DFT results

[LDA] BaAu2SnS2Se2 [No. 5], lattice fixed to that of BaAg2SnS2Se2: density of states within about 0.2 eV of the Fermi energy = 0.024 states/eV per atom
[r2SCAN+rVV10] MgMnNi4Au2N2 [No. 139], -3% equibiaxial strain in (100) (remark: not the ground state): density of states within about 0.2 eV of the Fermi energy = 0.394 states/eV per atom, degree of spin polarisation around EF = 1.28 %, maximum site-projected spin moment = 3.096 μB, E(ε) − E(0) = 20.48 meV atom⁻¹, direction-averaged in-plane stress σip (positive for tension) = -10.01 GPa
[LDA] In2Ga2N3As [No. 25]: density of states within about 0.2 eV of the Fermi energy = 0.114 states/eV per atom
[PBEsol] HfTa2CN2 [No. 71]: density of states within about 0.2 eV of the Fermi energy = 0.342 states/eV per atom, Hill-averaged shear modulus GH = 161.9 GPa, Young's modulus E in the Hill approximation = 413.3 GPa, Drude ħω_p (rms average over x, y and z) = 7.135 eV, ρ0λ averaged over transport directions = 8.057 10⁻¹⁶ Ω m², Poisson's ratio (Voigt–Reuss–Hill average) = 0.277